Simulation summary

* TiPbC2 (P3m1): r²SCAN+rVV10 computed VBM–CBM gap 0.0 eV
* antiperovskite Ca3SnO: HSE06 computed VBM–CBM gap 0.5 eV